- Cu5 Rh7 (space group P3m1): PET-OMat-S (machine-learned potential) (remark: without LO-TO splitting) highest-frequency Γ mode without LO–TO splitting 248 cm⁻¹
- Co1 Cr6 Ni1 (space group P-6m2): MEAM (force field) average volume per atom 11.8 Å³/atom
- GaAlAs2 (space group Cm): DFT (r2SCAN) E_form -0.53 eV/atom
- Pd5 V1 (space group Cmmm), -2.4% biaxial strain in the (100) plane: PET-OMat-S (machine-learned potential) strain energy 12.14 meV/atom, average in-plane stress (tensile positive) -5.833 GPa
- La1 Lu1 N4 O2 Ta2 (space group Fmm2): hybrid DFT (HSE06) (remark: doubtful: it includes the strain energy of another functional's geometry) E_form -2.01 eV/atom
- B2 Ce3 N3 Ni2 (space group I4/mmm), -1% biaxial strain in the (001) plane: DFT (r2SCAN) perpendicular strain ε_⊥ along the (001) normal 0.644 %
- Ca1 H6 Lu1 Na1 (space group P-6), +1.6% biaxial strain in the (11-20) plane: MN15 calculated VBM–CBM gap 5.87 eV
- K1 Se2 Ti1 (space group C2/c), on the lattice of RbTiSe2: PBEsol+DMFT largest screened d-shell local moment in the paramagnetic phase 0.723 Bohr magnetons, largest instantaneous d-shell magnetic moment 1.580 Bohr magnetons
- Ag2 Cu1 Sn1 (space group P4/mmm): DFT (r2SCAN) D(E) averaged from about 0.2 eV below to about 0.2 eV above E_F 0.287 states/eV per atom, mean Fermi velocity ⟨v_F⟩ 11.60 10⁵ m/s, Hill shear modulus 26.26 GPa, Hill-averaged Young's modulus 72.34 GPa, elastic modulus C11 124.0 GPa, elastic modulus C12 96.80 GPa
- Ca2 Fe1 Hf1 O6 (space group Fm-3m), on the lattice of Ba2HfFeO6: WC calculated VBM–CBM gap 0.00 eV
- C3 In2 Ta5 (space group R-3m): DFT (r2SCAN) D(E) averaged from about 0.2 eV below to about 0.2 eV above E_F 0.257 states/eV per atom
- Pt2 Se5 Te1 Zr1 (space group Cm): r²SCAN+rVV10 unit-cell edge length a 6.371 Å, lattice parameter b 11.10 Å, unit cell dimension c 6.530 Å, calculated density 7.587 g/cc, ⟨d_NN⟩ 2.549 Å, β angle of the conventional unit cell 107.9 deg
- GaGeTe3 (space group P-31m): hybrid DFT (HSE06) calculated VBM–CBM gap 0.60 eV
- S4 Se4 Ta1 W3 (space group Imm2), -2.4% biaxial strain in the (010) plane: rVV10 average volume per atom 19.7 Å³/atom
- Al2 Cu3 Ta1 (space group P6_3/mmc): DFT (PBEsol) average volume per atom 13.5 Å³/atom
- Co1 Ga1 Hf1 Rh1 (space group F-43m), +3.6% shear strain between [110] and [001]: DFT (r2SCAN) net magnetic moment μ 0.25 μB per atom
- Pd2 Sb1 Sc1 (space group Fm-3m): DFT (PBEsol) (remark: doubtful: the cell is unstable against strain in DFT) elastic modulus C11 114.3 GPa, elastic modulus C12 144.9 GPa, elastic modulus C44 59.79 GPa
- As2 K1 Tl1 Zn2 (space group P-3m1), on the lattice of KTlZn2P2: r²SCAN-L hole effective mass (harmonic mean over directions) 0.168 m₀
- Cr2 N1 (space group P4_2/mnm): WC (remark: doubtful: it includes the strain energy of another functional's geometry) total energy with respect to the P-31m structure 74.03 meV/atom
- Rb2 S4 Sb1 Sc1 (space group P2/m): hybrid DFT (HSE06) calculated VBM–CBM gap 2.10 eV
- As1 Mn1 Ti1 (space group P-62m), spins up-up-down: DFT (PBEsol) calculated VBM–CBM gap 0.00 eV
- Zn3HgS2Se2 (space group R3m): DFT (PBEsol) calculated minimum direct band gap 0.640 eV
- Nb1 O5 V1 (space group P4/nmm), on the lattice of NbPO5: HSE06+BSE E_B of the lowest-lying direct exciton 0.515 eV, n(589 nm) with excitonic effects 2.384
- F6 Ge1 K2 (space group P-3m1), -1.2% biaxial strain in the (0001) plane: DFT (PBEsol) unit-cell edge length a 5.561 Å, unit cell dimension c 4.683 Å, calculated density 3.506 g/cc, ⟨d_NN⟩ 2.038 Å, minimum first-shell coordination distance d_min of F 1.818 Å, d_max from F to its first coordination shell 1.818 Å [experimental value: unstrained F6 Ge1 K2 (P-3m1): a = 5.62, c = 4.65 Å (X-ray diffraction), density 3.32 g/cm³]